{"formula": "(101) α-cristobalite SiO2 bearing 4.9 OCH3 groups per nm²", "case": "etch step (*O)3Si(OCH3) + HF(g) + NH3(g) → (*O)2SiF(OCH3) + *OH + NH3(g) (HF breaking the Si-O back bond, with NH3 as the proton's relay), simulation box with 1.63 nm² in-plane area", "xc": "r²SCAN+rVV10", "remark": "not checked against measurements; a better way to the gas may need less", "desorption energy of the gaseous product [eV]": 0.61}